r²SCAN run on Ag5Zn4Sn (space group P4/mmm) finished: calculated E_g = 0.0 eV
r²SCAN run on ScRhPd2 (space group P4/mmm) finished: 400–700 nm absorption cross section per volume of a sphere in water in the small-particle limit = 11 μm²/μm³, 700–1350 nm absorption cross section per volume of a sphere in water in the small-particle limit = 5.8 μm²/μm³
r²SCAN run on ScAuAl (space group Pnma) finished: elastic modulus c11 = 148 GPa, elastic modulus c12 = 85.5 GPa, elastic modulus c13 = 73.0 GPa, elastic modulus c22 = 188 GPa, elastic modulus c23 = 101 GPa, elastic modulus c33 = 195 GPa
r²SCAN run on Sc8CSe3S4 (space group R-3m) finished: average Bader volume of Sc = 10.8 Å³, average Bader volume of C = 19.9 Å³, average Bader volume of Se = 27.5 Å³, average Bader volume of S = 25.4 Å³
r²SCAN run on Au5Sn7 (space group C2/m) finished: volume = 24 Å³ per atom
r²SCAN run on TiIrPt2 (space group P4/mmm) finished: average Bader volume of Ti = 8.6 Å³, average Bader volume of Ir = 16.8 Å³, average Bader volume of Pt = 16.8 Å³
r²SCAN run on Co3Ga2Ge (space group Cmmm) finished: Im ε_inter at ħω = 3 eV = 8.6, Im ε_inter at ħω = 5 eV = 14
r²SCAN run on CaY2Al9 (space group R-3m) finished: nearest-neighbour spacing d(Al–Al) = 2.71 Å, minimum Y–Al interatomic distance = 3.19 Å, minimum Ca–Al interatomic distance = 3.23 Å